AlB2Hf2 (P-6m2) / r²SCAN / energy of formation -0.78 eV per atom
AgI (silver iodide) (F-43m) / r2SCAN+D4 / density-of-states mass of the electrons 0.21 mₑ / electrons' least distance to the next band, among the states near their edge 4.32 eV / electron mass in the lightest direction 0.22 mₑ / electron mass in the heaviest direction 0.22 mₑ / electrons' distance to the next band at their edge 4.51 eV / density-of-states mass of the holes 2.17 mₑ [experimental value: AgI (phase not stated): electron mass = 0.53 m_e (weighted average over directions)]
LaN2Os (P4/mmm) / r²SCAN / phonon-limited resistivity at 300 K along the best direction 8.87 μΩ cm / ratio of the highest to the lowest resistivity by direction 5.06 / phonon-limited resistivity at 77 K by Ziman's formula in r2SCAN 1.90 μΩ cm / rise of the phonon-limited resistivity with temperature at 300 K in r2SCAN 0.395 % per K / Drude lifetime of the electrons at 300 K in r2SCAN 10.2 fs / plasma energy in r2SCAN 6.30 eV
ZnInO(BO3) (C2/m) / r²SCAN (remark: or more) / hole mass in the heaviest direction 50 mₑ
Ti4MoC5 (R-3m) / r²SCAN / share of sunlight that a flat surface absorbs 48 % / plasmonic quality −ε1/ε2 at 450 nm 0.00 / reflectance at 450 nm 47 % / contrast of the reflectance between polarisations at 450 nm 3 points
Nb2CCl2 (R-3m) / r2SCAN+rVV10 / volume 16.8 Å³ per atom
Au3K3P2 (R-3m) / r²SCAN / electronic permittivity 7.90
CdSiAs2 (cadmium silicon arsenide) (Pna21) / r2SCAN+rVV10 / volume 23.7 Å³ per atom